Within WC, orthorhombic NbTaN<sub>2</sub> (space group Pmma) (remark: doubtful: it includes the strain energy of another functional's geometry) is found to have a formation energy per atom of -1.53 eV atom⁻¹.
trigonal CoV<sub>2</sub> (space group P-3m1) was studied in DFT-r2SCAN (remark: doubtful), where its formation energy per atom equals -0.10 eV atom⁻¹.
Within DFT-r2SCAN, NiCuAl4 (space group P3m1) is found to have a formation energy per atom of -0.19 eV atom⁻¹.
Within DFT-r2SCAN, CuPt-ordered Ga<sub>2</sub>PAs is found to have a hole effective mass m<sub>h</sub>* harmonically averaged over directions of 0.175 m_e.
Within HSE06+D3(BJ), AsS (space group C2/c) (at 3 GPa) is found to have a calculated E<sub>g</sub> (direct) of 1.836 eV and a hole effective mass m<sub>h</sub>* harmonically averaged over directions of 0.578 m_e.
Within DFT-HSE06, Ga3Al2P4As (space group R3m) is found to have a calculated bandgap of 1.92 eV.
Within TPSSh, CsY2F7 (space group Cmmm) is found to have a calculated bandgap of 8.38 eV.
monoclinic Ir<sub>3</sub>Ag<sub>2</sub>Co<sub>2</sub> (space group Cm) ((001)-plane biaxial strain: +1.6%) was studied in HISS, where its density of states within about 0.2 eV of the Fermi energy equals 0.274 states/eV per atom, its DOS spin polarization near E<sub>F</sub> equals 13.26 % and its max. atomic spin moment m<sub>s</sub> equals 2.316 Bohr magnetons.
rhombohedral Bi<sub>2</sub>Ba<sub>3</sub> (space group R-3c) was studied in MACE-MPA-0 (machine-learned potential), where its average volume per atom equals 56.1 A^3/atom.
Within DFT (LDA), monoclinic Mo<sub>3</sub>TiSSe<sub>7</sub> (space group Cm) (at 1 GPa) is found to have a calculated bandgap of 0.00 eV.
hexagonal SiHBr<sub>3</sub> (space group P6<sub>3</sub>) (at 2 GPa) was studied in r2SCAN+D3(BJ), where its average volume per atom equals 25.1 A^3/atom.
trigonal AlGa<sub>5</sub>N<sub>3</sub>As<sub>3</sub> (space group P3m1) ((0001)-plane biaxial strain: +1.2%) was studied in DFT-PBEsol, where its calculated bandgap equals 0.00 eV.
orthorhombic NiCaF<sub>5</sub> (space group Immm) was studied in CAM-B3LYP, where its net spin moment equals 0.00 μ_B/atom.
Within MACE-MPA-0 (machine-learned potential), monoclinic SnCd<sub>2</sub>GeP<sub>3</sub>As (space group Pc) is found to have a polycrystalline shear wave velocity of 1.964 km s⁻¹ and a θ<sub>D</sub>^el of 222.4 K.
Within vdW-DF-cx, bromoform (CHBr<sub>3</sub>) (space group P6<sub>3</sub>) (at 2 GPa) (remark: doubtful) is found to have a hole effective mass m<sub>h</sub>* harmonically averaged over directions of 2.874 m_e.
tetragonal Rb<sub>2</sub>TeCl<sub>4</sub>I<sub>2</sub> (space group I4/m) was studied in DFT-r2SCAN, where its average volume per atom equals 36.3 A^3/atom.
tetragonal Cu<sub>2</sub>YP<sub>2</sub>Te<sub>2</sub>O<sub>4</sub> (space group I4/mmm) was studied in HSE06+D3(BJ), where its density of states within about 0.4 eV of the Fermi energy equals 0.179 states/eV per atom.
rhombohedral PtSnTiSe<sub>6</sub> (space group R3) (at 1 GPa) was studied in r2SCAN+D3(BJ) (remark: doubtful: the gap is so narrow that the bands may be crossed or inverted), where its calculated bandgap equals 0.13 eV.
tetragonal CrTi<sub>4</sub>N<sub>4</sub> (space group I4/m) was studied in rVV10, where its density of states within about 0.2 eV of the Fermi energy equals 0.429 states/eV per atom, its DOS spin polarization near E<sub>F</sub> equals -22.78 % and its max. atomic spin moment m<sub>s</sub> equals 1.130 Bohr magnetons.
rhombohedral Zr<sub>4</sub>N<sub>3</sub> (space group R3m) was studied in DFT-PBEsol, where its average volume per atom equals 13.5 A^3/atom.
Within rVV10, monoclinic C<sub>8</sub>H<sub>20</sub>Cl<sub>4</sub>Se<sub>2</sub>Sn (space group P2<sub>1</sub>/c) (at 2 GPa) is found to have a calculated E<sub>g</sub> (direct) of 2.287 eV.
Within DFT-PBEsol, SrAuTeF (space group P4/nmm) is found to have a hole effective mass m<sub>h</sub>* harmonically averaged over directions of 0.321 m_e.
Within DFT-PBEsol, tetragonal Ga<sub>4</sub>V<sub>5</sub> (space group I4/mmm) is found to have a formation energy per atom of -0.18 eV atom⁻¹.
Ti5Pd (space group P4/mmm) was studied in DFT-PBEsol, where its density of states within about 0.2 eV of the Fermi energy equals 1.262 states/eV per atom.
Within DFT-PBEsol, tetragonal GaNi<sub>3</sub> (space group I4/mmm) (remark: doubtful: the average over energy may be far from the value at the Fermi level itself, and can even change the other way) is found to have a density of states within about 0.2 eV of the Fermi energy of 1.302 states/eV per atom.
tetragonal InPt<sub>2</sub>U (space group I4/mmm) ((001)-plane biaxial strain: +1%) was studied in PBEsol+SOC, where its density of states within about 0.4 eV of the Fermi energy equals 1.502 states/eV per atom, its max. atomic spin moment m<sub>s</sub> equals 0.640 Bohr magnetons and its magnitude of the largest atomic orbital magnetic moment equals 0.730 Bohr magnetons.
trigonal Al<sub>2</sub>NbV<sub>3</sub>N<sub>2</sub> (space group P3m1) was studied in rSCAN, where its density of states within about 0.2 eV of the Fermi energy equals 0.547 states/eV per atom.
monoclinic Rb<sub>2</sub>CsI<sub>3</sub>Br<sub>6</sub> (space group C2/m) was studied in mBEEF (remark: doubtful: it includes the strain energy of another functional's geometry), where its formation energy per atom equals -1.21 eV atom⁻¹.
Within DFT-r2SCAN, tetragonal Cu<sub>6</sub>PtNi (space group P4/mmm) is found to have a density of states within about 0.2 eV of the Fermi energy of 0.465 states/eV per atom.
Within DFT-r2SCAN, rhombohedral BiSc<sub>2</sub>NaO<sub>6</sub> (space group R3) (remark: doubtful) is found to have a hole effective mass m<sub>h</sub>* harmonically averaged over directions of 4.904 m_e.
Within DFT-PBEsol, orthorhombic Cr<sub>3</sub>BP (space group Cmcm) is found to have a formation energy per atom of -0.27 eV atom⁻¹.
Within HSE06+D3(BJ), monoclinic Zr<sub>2</sub>NbSe<sub>3</sub>Te<sub>2</sub>S (space group Cm) (remark: doubtful: it includes the strain energy of another functional's geometry) is found to have a formation energy per atom of -1.16 eV atom⁻¹.